Computed values

Experiment gives LaFeO3 (orthorhombic perovskite, Pnma) a saturation moment per atom of 0.0088 μB (single crystal, in a saturating field, weak ferromagnetic moment of canted antiferromagnet). DFT (LDA) predicts that rhombohedral LaFeO₃ has a magnetic moment of 0.6 Bohr magnetons per atom.
DFT-PBEsol gives Ga4Al2P3As3 (space group P-4m2) (+3% uniaxial strain along [100]) a calculated smallest direct gap of 1.026 eV.
DFT-PBEsol gives CrVO4-type TlPO₄ a calculated band gap of 0.9 eV.
DFT (LDA) gives As2 Cs1 F8 Rb1 (space group C2) an average volume per atom of 18 Å³ per atom.
PET-OMat-S (machine-learned potential) gives Co1 Ir3 Sb4 Se3 Te1 (space group R3) an E_f of -0.4 eV per atom.
r²SCAN+SOC predicts that Cs1 P1 S1 Se2 (space group Immm) (+1.6% uniaxial strain along [100]) has an average volume per atom of 34 Å³ per atom.
DFT-PBEsol gives Ba2 O6 Pb1 Ti1 (space group Fm3̄m) a Poisson's ratio (Hill) of 0.258, a polycrystalline P-wave velocity of 5.925 km/s, a transverse sound velocity v_t of the polycrystalline aggregate of 3.384 km/s and an elastic-constant Debye temperature T_D of 465.1 K.
G0W0+BSE predicts that K3 Na1 O8 W2 (space group P3̄m1) has a lowest direct exciton binding energy of 2.563 eV, an energy of the first bright exciton of 4.902 eV and an index of refraction at 589 nm (excitons included) of 1.695.